Co-Ni compound CoNi7 (Fm-3m, #225) by r2SCAN => energy of formation 0.00 eV/atom
BeCd4SeTe4 (R3m, #160) by HSE06 => volume 31.4 Å³/atom